Crystal  Space group  Case  Theory  Remark  Result
a-InGaZnO4 cooled at a rate of 3 × 10¹² K/s  -  Zn atom (with a share of the trapped electrons; neighbours O at 1.95, 1.95 and 2.04 Å; nearest metal Zn at 2.51 Å; 1.44 Å from the defect) at an O vacancy (charge 0; the missing O was bonded to 1 In, 1 Ga and 2 Zn; nearest metals Zn at 1.4 Å, Zn at 1.7 Å, In at 2.3 Å, Ga at 2.7 Å and Ga at 3.1 Å)  HSE06 ΔSCF on r²SCAN geometries  not checked against measurements; a learned potential made the glass; includes a lasting rearrangement of the glass  core-electron binding energy shift ΔCEBE of Zn 2p from the Zn mean in the defect-free film -0.34 eV
TiN(001)–monoclinic HfO2(010)–TiN(001) sandwich structure  -  F on O's site (4.4 Å into the monoclinic HfO2(010) from the electrode's outer plane; nearest its centre are F at 0.0 Å, Hf at 2.2 Å and Hf at 2.2 Å) in a stack  PBEsol on r²SCAN geometries  atoms' shifts narrowly missed their lab check; one small model of the interface; the stack has a lower, rebuilt form; includes a wider rearrangement of the stack  defect-induced Hf 4f core-level binding energy shift (initial-state approximation, single atom at 2.2 Å from the defect centre, lower-valued of 2 groups there) 0.00 eV; defect-induced Hf 4f XPS binding energy shift in the initial-state approximation for the one atom of the higher-valued of 2 types located 2.2 Å from the center of the defect 0.49 eV; defect-induced initial-state O 1s core-level shift for one atom 2.4 Å from the defect center -0.02 eV; defect-induced O 1s core-level binding energy shift (initial-state approximation, single atom at 2.8 Å from the defect centre, lower-valued of 2 groups there) -0.69 eV; defect-induced O 1s XPS binding energy shift in the initial-state approximation for the one atom of the higher-valued of 2 types located 2.8 Å from the center of the defect -0.28 eV; defect-induced initial-state O 1s core-level shift for one atom 2.9 Å from the defect center 0.19 eV
amorphous multicomponent oxide with In, Ga and Zn cations in a mole ratio of 3:1:2  -  O atom (bonded to 3 In at 2.05 to 2.13 Å), defect-free, quenched sample 7  HSE06 on r²SCAN geometries  such values missed their lab check; a learned potential made the glass  ¹⁷O NMR quadrupolar coupling parameter C_Q 3.85 MHz
model SiOCH: methylated a-SiO2, 2.8 Si-CH3 nm⁻², 1.4 OH nm⁻²  -  bis(2,4-dimethylpentadienyl)ruthenium adsorbed on a full inhibitor layer of bis(dimethylamino)dimethylsilane (bound by SiMe2(NMe2)2 + H* → SiC4H12N* + C2H7N; 0.7 per nm²), 1.45 nm² cell  r²SCAN+rVV10  not checked against measurements; one patch of a glass that a learned potential made; the slab may have a lower form  E_ads of the molecule (negative = bound) -0.73 eV
interstitial sulfur in the asymmetric Σ75 52.2° grain boundary (3 -4 0)/(2 -11 10) of body-centred cubic molybdenum  -  site ranked 31 of 93 from the most stable by a learned potential, 0.67 solute atoms per nm²  DFT-PBEsol  not checked against measurements; the solute changed the boundary's structure  energy of segregation from the most favorable bulk Mo site (negative for exothermic segregation) -1.28 eV
hydroxylated m-HfO2(-111) (2.3 terminal OH and 2.3 μ-OH per nm²)  -  band of the bend of OH bonded to two Hf (the 5th highest in wavenumber of 5 such; one mode per cell) at the reacting site after the step O-H* + HfI4 → O-HfI3* + HI, 1.3 nm² cell  rev-vdW-DF2  such values missed their lab check in r2SCAN+rVV10; the product may have lower forms  ω_harm 569 cm⁻¹
Zr3AlN  Cmcm  r2SCAN structure, axes a < c < b  DFT-PBEsol  -  ballistic conductance per unit area across the (001) plane 0.432 ×10¹⁵ S/m²; ballistic conductance per unit area across the (100) plane 0.700 ×10¹⁵ S/m²; ballistic conductance per unit area across the (010) plane 0.238 ×10¹⁵ S/m²; ballistic conductance per unit area across the (110) plane 0.677 ×10¹⁵ S/m²; ballistic conductance per unit area across the (101) plane 0.675 ×10¹⁵ S/m²; ballistic conductance per unit area across the (011) plane 0.385 ×10¹⁵ S/m²
SnCl3 → SnCl2 + Cl (gas phase)  -  -  PBE0-D3(BJ)//ωB97X-D3(BJ)  not checked against measurements  D_0 1.91 eV
Cl in place of one Zr atom 4.3 Å below the Si-terminated ZrSi2(021) surface  -  axes c < a < b, Cl relaxes off the site  rev-vdW-DF2  this method missed its lab check on pure metals  incorporation energy of Cl in place of Zr (Cl supplied by gaseous HCl minus ½ H2, displaced atom going to crystalline Zr) 5.86 eV; energy of segregation from the corresponding site 4.6 Å deep to this site (negative if favorable) 0.66 eV
substitutional As on Si sites at the (101) twin boundary of C54-TiSi2  -  one solute atom per 0.80 nm², with a the shortest axis and c the longest  DFT-r2SCAN  not checked against measurements; the host has moments that may be an artifact  change in ideal work of separation per segregant atom, Rice-Wang thermodynamic model, segregant at its most favourable site on either fracture surface (negative if embrittling) -1.13 eV; W_sep(segregated) − W_sep(clean), solute at the lowest-energy site on either fracture surface -0.23 J/m²; surface segregation energy from a substitutional site in bulk TiSi2, solute at its most stable site on either fracture surface (negative if bound) -0.94 eV
boron nitride  #216  vacant nitrogen site, charge +2, spin 1/2, about Td symmetry, nucleus: N with 4 B at 1.54 to 1.57 Å, 3.78 Å from the atom with the most spin, mean of 12 alike  DD-PBE0 on HSE06 geometries  -  ¹⁴N isotropic hyperfine coupling constant 1.05 MHz; nitrogen-14 anisotropic hyperfine parameter (A∥ − a)/2 0.14 MHz; ¹⁴N NQCC 0.14 MHz; spin density integrated over the atom's Voronoi cell 0.002 electrons
[Ce(H2O)8]3+ cation in aqueous media  -  square antiprismatic, doublet  ωB97M-V/SMD//B3LYP-D4 with no outer waters  -  IAO partial charge of Ce 1.59 e; mean IAO charge of the aqua ligands 0.18 e; max q_IAO(H) 0.432 e; spin density condensed to the cerium atom 1.00